Calculated properties

Compound	Symmetry	Theory	ΔHf [eV per atom]
HfN5Ti2Zr2	R3m, No. 160	DFT (PBEsol)	-1.93